Computed values

## amorphous mixed oxide of indium, gallium and zinc in the atomic proportions 4:2:3, O atom (bonded to 3 In and 1 Ga; 2.97 Å from the defect) at interstitial H (charge -1; as H on metal; nearest metals In at 1.7 Å, In at 2.4 Å, In at 3.1 Å, Zn at 3.3 Å and Zn at 3.6 Å)
LAK on r2SCAN geometries results
remark: such values missed their lab check; a learned potential made the glass; usually not the lowest form at this charge; the sign means little, as η is near 1
¹⁷O QCC (C_Q): 1.99 MHz

## low-density amorphous InGaZnO4 (4.75 g/cm³), O atom (bonded to 1 In and 3 Ga at 1.90 to 2.42 Å), defect-free, melt-quenched sample 7
HSE06 on r2SCAN geometries results
remark: such values missed their lab check; a learned potential made the glass
¹⁷O QCC (C_Q): 3.43 MHz

## amorphous mixed oxide of indium, gallium and zinc in the atomic proportions 3:1:1, O atom (bonded to 3 In; 2.94 Å from the defect) at an O vacancy (charge +2; the missing O was bonded to 3 In; nearest metals In at 2.2 Å, In at 2.2 Å, In at 2.7 Å, In at 3.4 Å and In at 3.6 Å)
LAK on r2SCAN geometries results
remark: such values missed their lab check; a learned potential made the glass; includes a lasting rearrangement of the glass
¹⁷O QCC (C_Q): 3.27 MHz

## amorphous mixed oxide of indium, gallium and zinc in the atomic proportions 5:1:3, O atom (bonded to 2 In, 1 Ga and 1 Zn; 2.91 Å from the defect) at an O vacancy holding two H (charge +2; as one H on metal and a hydroxyl; the missing O was bonded to 2 In and 1 Zn; nearest metals In at 2.0 Å, In at 2.1 Å, Zn at 2.3 Å, In at 3.2 Å and Zn at 3.3 Å)
HSE06 on r2SCAN geometries results
remark: such values missed their lab check; a learned potential made the glass
¹⁷O QCC (C_Q): -1.12 MHz

## amorphous In-Ga-Zn oxide (In:Ga:Zn = 2:1:1), O atom (bonded to 1 Ga and 2 Zn; 3.35 Å from the defect) at an O vacancy (charge 0; the missing O was bonded to 3 In and 1 Zn; nearest metals Zn at 1.7 Å, In at 1.8 Å, In at 2.2 Å, In at 2.6 Å and Zn at 3.5 Å)
r²SCAN results
remark: such values missed their lab check; a learned potential made the glass; the sign means little, as η is near 1
¹⁷O QCC (C_Q): 3.78 MHz
quadrupolar asymmetry parameter ηQ: 1

## amorphous Ga-Zn oxide (Ga:Zn = 1:1), O atom (bonded to 2 Ga and 1 Zn; 3.84 Å from the defect) at an O vacancy holding two H (charge +2; as one H on metal and a hydroxyl; the missing O was bonded to 2 Ga and 2 Zn; nearest metals Ga at 1.8 Å, Zn at 2.6 Å, Zn at 2.9 Å, Ga at 3.0 Å and Zn at 3.1 Å)
LAK on r2SCAN geometries results
remark: such values missed their lab check; a learned potential made the glass
¹⁷O QCC (C_Q): 6.29 MHz

## a-GaZnO (Ga:Zn = 5:1), O atom (of a hydroxyl; neighbours Ga at 2.08 Å (which has 5 O), Ga at 2.10 Å (5 O), Ga at 2.14 Å (5 O); H at 0.970 Å; 0.97 Å from the defect) at interstitial H (charge +1; as a hydroxyl; nearest metals Ga at 2.5 Å, Ga at 2.5 Å, Zn at 2.5 Å, Zn at 2.5 Å and Ga at 2.6 Å)
HSE06 on r2SCAN geometries results
remark: such values missed their lab check; a learned potential made the glass; includes a lasting rearrangement of the glass
¹⁷O QCC (C_Q): -5.59 MHz
quadrupolar asymmetry parameter ηQ: 0.10

## amorphous mixed oxide of indium, gallium and zinc in the atomic proportions 4:1:1, O atom (bonded to 4 In at 2.13 to 2.29 Å) (the higher in coupling of 2 such), defect-free, melt-quenched sample 4
LAK on r2SCAN geometries results
remark: such values missed their lab check; a learned potential made the glass
¹⁷O QCC (C_Q): 1.08 MHz

## amorphous mixed oxide of indium, gallium and zinc in the atomic proportions 1:1:2, O atom (bonded to 2 In and 1 Ga; 4.00 Å from the defect) at an O vacancy holding one H (charge +1; as H on metal; the missing O was bonded to 1 In and 2 Zn; nearest metals Zn at 1.8 Å, In at 2.0 Å, Zn at 2.8 Å, Zn at 2.9 Å and Zn at 3.0 Å)
HSE06 on r2SCAN geometries results
remark: such values missed their lab check; a learned potential made the glass
¹⁷O QCC (C_Q): 5.46 MHz

## amorphous mixed oxide of indium, gallium and zinc in the atomic proportions 3:1:2, O atom (bonded to 2 Ga and 1 Zn; 3.24 Å from the defect) at an O vacancy (charge +2; the missing O was bonded to 2 In and 1 Ga; nearest metals Ga at 2.4 Å, In at 2.6 Å, Ga at 3.2 Å, In at 3.3 Å and Zn at 3.4 Å)
HSE06 on r2SCAN geometries results
remark: such values missed their lab check; a learned potential made the glass
¹⁷O QCC (C_Q): 5.93 MHz

## a-GaZnO (Ga:Zn = 1:2), O atom (bonded to 2 Ga and 2 Zn; to 1 Ga and 2 Zn without the defect; 3.59 Å from the defect) at an O vacancy (charge +2; the missing O was bonded to 4 Zn; nearest metals Zn at 2.1 Å, Zn at 2.4 Å, Zn at 2.5 Å, Zn at 2.9 Å and Ga at 3.0 Å)
HSE06 on r2SCAN geometries results
remark: such values missed their lab check; a learned potential made the glass; includes a lasting rearrangement of the glass
¹⁷O QCC (C_Q): 2.92 MHz

## amorphous mixed oxide of indium, gallium and zinc in the atomic proportions 1:3:2, O atom (bonded to 1 In, 2 Ga and 1 Zn; to 2 Ga and 1 Zn without the defect; 3.89 Å from the defect) at an O vacancy (charge +2; the missing O was bonded to 3 Ga; nearest metals Ga at 2.3 Å, Ga at 2.6 Å, Ga at 2.8 Å, Ga at 2.8 Å and Zn at 2.9 Å)
r²SCAN results
remark: such values missed their lab check; a learned potential made the glass
¹⁷O QCC (C_Q): 4.09 MHz
quadrupolar asymmetry parameter ηQ: 0.22

## amorphous mixed oxide of indium, gallium and zinc in the atomic proportions 2:1:2, O atom (bonded to 2 In and 1 Ga; 3.22 Å from the defect) at an O vacancy (charge 0; the missing O was bonded to 1 In and 3 Zn; nearest metals Zn at 1.5 Å, Zn at 1.6 Å, In at 2.0 Å, Zn at 3.1 Å and Ga at 3.6 Å)
LAK on r2SCAN geometries results
remark: such values missed their lab check; a learned potential made the glass
¹⁷O QCC (C_Q): 3.85 MHz

## a-InGaO (In:Ga = 2:1), O atom (of a hydroxyl; neighbours In at 2.17 Å (which has 6 O), In at 2.21 Å (6 O), In at 2.34 Å (6 O); H at 1.007 Å; 1.01 Å from the defect) at interstitial H (charge -1; as a hydroxyl; nearest metals In at 2.4 Å, In at 2.6 Å, In at 2.7 Å, In at 2.8 Å and Ga at 3.1 Å)
r²SCAN results
remark: such values missed their lab check; a learned potential made the glass; metals trap two of the electrons, and in HSE06 such forms are almost never as stable as charge +1
¹⁷O QCC (C_Q): -3.68 MHz
quadrupolar asymmetry parameter ηQ: 0.72

## amorphous mixed oxide of indium, gallium and zinc in the atomic proportions 1:4:1, O atom (bonded to 1 In, 1 Ga and 1 Zn; 1.87 Å from the defect) at interstitial H (charge -1; as a hydroxyl; nearest metals Ga at 2.4 Å, Zn at 2.5 Å, Zn at 2.5 Å, Ga at 2.8 Å and In at 3.0 Å)
r²SCAN results
remark: such values missed their lab check; a learned potential made the glass; it may ionize in a larger cell; metals trap two of the electrons, and in HSE06 such forms are almost never as stable as charge +1
¹⁷O QCC (C_Q): 3.12 MHz
quadrupolar asymmetry parameter ηQ: 0.41

## amorphous mixed oxide of indium, gallium and zinc in the atomic proportions 1:3:6, O atom (bonded to 2 Ga and 2 Zn at 1.85 to 2.43 Å), defect-free, melt-quenched sample 4
HSE06 on r2SCAN geometries results
remark: such values missed their lab check; a learned potential made the glass
¹⁷O QCC (C_Q): 3.62 MHz

## amorphous In-Zn oxide (In:Zn = 1:3), O atom (bonded to 2 In and 2 Zn; 3.39 Å from the defect) at an O vacancy holding two H (charge +2; as one H on metal and a hydroxyl; the missing O was bonded to 1 In and 3 Zn; nearest metals Zn at 1.9 Å, Zn at 1.9 Å, In at 2.4 Å, Zn at 2.5 Å and Zn at 3.0 Å)
LAK on r2SCAN geometries results
remark: such values missed their lab check; a learned potential made the glass; the sign means little, as η is near 1
¹⁷O QCC (C_Q): 2.01 MHz

## amorphous mixed oxide of indium, gallium and zinc in the atomic proportions 5:1:6, O atom (bonded to 3 In and 1 Zn; 3.33 Å from the defect) at an O vacancy (charge 0; the missing O was bonded to 1 In, 1 Ga and 1 Zn; nearest metals Zn at 1.5 Å, Ga at 1.7 Å, In at 2.7 Å, Zn at 3.2 Å and Zn at 3.4 Å)
HSE06 on r2SCAN geometries results
remark: such values missed their lab check; a learned potential made the glass; it may ionize in a larger cell
¹⁷O QCC (C_Q): 2.10 MHz

## amorphous mixed oxide of indium, gallium and zinc in the atomic proportions 2:2:1, O atom (bonded to 3 In and 1 Zn; 3.82 Å from the defect) at interstitial H (charge -1; as a hydroxyl; nearest metals Ga at 2.4 Å, Zn at 2.6 Å, Zn at 2.6 Å, In at 2.8 Å and Ga at 2.9 Å)
r²SCAN results
remark: such values missed their lab check; a learned potential made the glass; it may ionize in a larger cell; metals trap two of the electrons, and in HSE06 such forms are almost never as stable as charge +1
¹⁷O QCC (C_Q): 2.67 MHz
quadrupolar asymmetry parameter ηQ: 0.77

## amorphous mixed oxide of indium, gallium and zinc in the atomic proportions 2:1:3, O atom (bonded to 1 In and 3 Zn; 3.20 Å from the defect) at an O vacancy (charge 0; the missing O was bonded to 1 In and 2 Zn; nearest metals In at 1.2 Å, Zn at 2.3 Å, Zn at 2.4 Å, In at 3.0 Å and Zn at 3.1 Å)
r²SCAN results
remark: such values missed their lab check; a learned potential made the glass; includes a lasting rearrangement of the glass
¹⁷O QCC (C_Q): -1.48 MHz
quadrupolar asymmetry parameter ηQ: 0.72

## a-InZnO (In:Zn = 1:1), O atom (bonded to 2 In and 2 Zn at 1.99 to 2.16 Å), defect-free, melt-quenched sample 4
LAK on r2SCAN geometries results
remark: such values missed their lab check; a learned potential made the glass
¹⁷O QCC (C_Q): 3.25 MHz

## amorphous mixed oxide of indium, gallium and zinc in the atomic proportions 1:1:4, O atom (bonded to 1 In, 1 Ga and 1 Zn at 1.79 to 2.11 Å), defect-free, melt-quenched sample 1
LAK on r2SCAN geometries results
remark: such values missed their lab check; a learned potential made the glass
¹⁷O QCC (C_Q): -4.53 MHz